Calculated properties

Compound  Space group  Theory  ΔE_f [eV atom⁻¹]
Mo2TcSe4  P-1  r2SCAN  -0.7
Sr2BiCu3O6  P4/mmm  r2SCAN  -1.6
C4 Sc1 Zr3  P2/c, #13  r2SCAN  -0.8
Br6 Cu1 K1 Tl1  P1, #1  r2SCAN+rVV10  -0.8
Cl6 I2 Tl3 W1  P-1, #2  r2SCAN+U+rVV10  -0.9
Li1 Pa2 Rb1 S5  I4/mcm, #140  r2SCAN  -1.8
BiMg30FeO32  P4/mmm  r2SCAN+U  -2.9
Ge3 Mn5  P63/mcm, #193  r2SCAN  -0.2
B8 Ge2 Y5  P4/mbm, #127  r2SCAN  -0.8
Ga1 Ni1 Pd1  Cm, #8  r2SCAN  -0.4
La2Cu3In  Fmmm  r2SCAN  -0.2
Tb2NiAs2  P63/mmc  r2SCAN  -1.4